Simulation summary

[r2SCAN+rVV10] R-3m BaNiF6(11-20) on P63/mmc InSe(0001): work of separation = 0.26 J/m², shortest distance across = 2.79 Å, interface dipole = 1.33 eV